Task: estimate the r2SCAN+rVV10 result for C22H44N2O4 in P-1.
Answer: E_f -0.3 eV/atom

Q: What does r2SCAN give for orthorhombic Al16 Pd9 Sr2 in Immm?
A: The E_f is -0.7 eV/atom.

Task: estimate the r2SCAN result for tetragonal Cu2 Ga1 Ni1 S4 in I-42m.
Answer: E_f -0.5 eV/atom

Task: estimate the r2SCAN+rVV10 result for tetragonal HgSe (mercury(II) selenide) in P4_2/mnm.
Answer: E_f -0.2 eV/atom
When HgSe (F-43m) is measured, the formation enthalpy is -59.5 kJ/mol, or -0.308 eV/atom (298 K).

Q: What does r2SCAN give for monoclinic O8 Pu1 Tl1 V2 in C2/m?
A: The E_f is -2.5 eV/atom.

Q: What does r2SCAN+rVV10 give for C12H12CuN2O7S in P-1?
A: The E_f is -0.5 eV/atom.

Task: estimate the r2SCAN result for monoclinic Cd1 F5 Sc1 in C2/c.
Answer: E_f -3.5 eV/atom

Task: estimate the r2SCAN result for monoclinic Ca1 P2 Pd3 in C2/m.
Answer: E_f -0.8 eV/atom

Q: What does r2SCAN give for hexagonal Ca2 Cu1 Pd1 Sb2 in P-6m2?
A: The E_f is -0.9 eV/atom.

Task: estimate the r2SCAN result for monoclinic In3 Ni7 in C2/m.
Answer: E_f 0.0 eV/atom

Task: estimate the r2SCAN result for trigonal Ca1 Ni2 P2 Sr1 in P-3m1.
Answer: E_f -1.0 eV/atom

Q: What does r2SCAN give for monoclinic Cu6 Ti1 Zn1 in C2/m?
A: The E_f is -0.1 eV/atom.

Q: What does r2SCAN+rVV10 give for monoclinic La4 P1 S2 Se1 in P2/m?
A: The E_f is -2.3 eV/atom.

Q: What does r2SCAN give for monoclinic BaBiO3 (barium bismuth oxide) in C2/m?
A: The E_f is -1.9 eV/atom.

Q: What does r2SCAN give for orthorhombic Ba1 La1 Sn2 in Cmcm?
A: The E_f is -0.8 eV/atom.

Q: What does r2SCAN+rVV10 give for trigonal Br4 Cl2 Zr3 in P3m1?
A: The E_f is -1.7 eV/atom.